Simulation summary

We ran PBEsol on HSE06 geometries on the In–vacancy complex (InHf–VO) in m-hafnia (charge -2, spin 1/2, on the O site with 3 Hf at a mean 2.08 Å, about C1 symmetry, nucleus: Hf with 7 O at 2.04 to 2.26 Å, 5.8 Å from the atom with the most spin) and found that its net spin on the atom (in its Voronoi cell) is 0.011 electrons.
We ran DFT-HSE06 on the O–vacancy complex (OC–VSi) in 3C-silicon carbide (3C polytype, charge +1, spin 3/2, about C3v symmetry, nucleus: Si with 4 C at 1.84 to 1.89 Å, 1.84 Å from the atom with the most spin, mean of 6 alike) (remark: a state with opposed spins is lower; not HSE06's ground state) and found that its net spin on the atom (in its Voronoi cell) is 0.011 electrons, its net s spin on the atom (in its PAW sphere) is -0.004 electrons, its net p spin on the atom (in its PAW sphere) is -0.009 electrons and its net d spin on the atom (in its PAW sphere) is 0.012 electrons.
When Mn at a substitutional site (MnSi) in diamond cubic silicon (charge -2, spin 5/2, about Td symmetry, nucleus: Mn with 4 Si at 2.43 to 2.44 Å, part of the defect and with the most spin) is calculated with r²SCAN on HSE06 geometries, the net spin on the atom (in its Voronoi cell) is 4.342 electrons.